Computed values

With rev-vdW-DF2, we obtain for AlHF adsorbed on Pt(111) (remark: some starts fell apart, so it may be short-lived) a minimum bond length from adsorbed-species aluminum to surface platinum of 2.51 Å, an adsorbate Al–F bond length of 1.68 Å and an adsorbate Al–H bond length of 1.59 Å.

Calculations on a surface Hf atom (bonded to 6 O, and to I of the adsorbate; 1.3 Å below the adsorbate-free surface's top heavy atom; one of 4 alike) beside reacted SiI4 (split into I3Si (on Hf and O) and I (on Hf)) on bare monoclinic HfO2(-111) (coverage 0.76 per nm²) with HSE06 ΔSCF on r²SCAN+rVV10 geometries (remark: its lab check passed, but had no case like this; its calibration, in a metal, may not carry over; other products may be lower; less sure for a transition metal in a compound) yield a Hf 4f7/2 core-level binding energy (CLBE, from the surface's pre-adsorption vacuum level, aligned to one measured peak) of 21.48 eV.

With HSE06 at r²SCAN's lattice, we obtain for C on Al's site next to La on Al's site in alpha-Al2O3 (R-3c) (charge -2, C1 symmetry, local vibrational mode: the 2nd highest of 2, mainly a stretch of O-C) (remark: its lab check passed, but had no case like this) a harmonic wavenumber ν̃ of 1008 cm⁻¹.

With r²SCAN with half a core hole, we obtain for an O atom (of a hydroxyl; neighbours Ga at 2.09 Å (which has 5 O), In at 2.23 Å (5 O), In at 2.35 Å (6 O); H at 1.007 Å; 1.01 Å from the defect) at interstitial H (charge +1; as a hydroxyl; nearest metals Ga at 2.3 Å, In at 2.4 Å, In at 2.6 Å, Ga at 2.7 Å and In at 2.9 Å) in amorphous In-Ga oxide (In:Ga = 1:2) (1 eV broadening, energy scale calibrated to ZnO's measured peak) (remark: not checked against measurements; a learned potential made the glass) a maximum cross-section σ_max of the 1st of 4 O K-edge absorption peaks of 0.73 Mb, an absolute height of the 2nd of 4 peaks in the oxygen K-edge absorption spectrum of 0.80 Mb, an O K-edge absorption cross section at the 3rd of 4 peaks of 1.14 Mb and a σ_peak (O K-edge, peak 4 of 4) of 1.20 Mb.